| crystal | symmetry | case | theory | strain along the (11-20) plane normal [%] |
|---|---|---|---|---|
| VTaCSe<sub>2</sub> | P3m1 | -0.75% biaxial strain in the (11-20) plane | r2SCAN+D3(BJ) | 0.195 |
| Pb<sub>5</sub>SnS<sub>4</sub>Se<sub>2</sub> | P-3m1 | +1.2% biaxial strain in the (11-20) plane | r²SCAN | -0.892 |